Calculated properties

[DFT-r2SCAN] Y5AlSn2 (I4/mcm): saturation magnetization = 0.010 T, spin polarisation at the Fermi level = -46 %